DFT results

Compound, Symmetry, Method, Ti 3d orbital occupancy per atom, Band center ε_3d − EF of occupied Ti states [eV], Mn 3d orbital occupancy per atom, Band center ε_3d − EF of occupied Mn states [eV], In 5s orbital occupancy per atom, Band center ε_5s − EF of occupied In states [eV]
Ti₅Mn₄In, No. 123, r2SCAN, 2.9, -1.78, 5.9, -1.78, 1.1, -6.45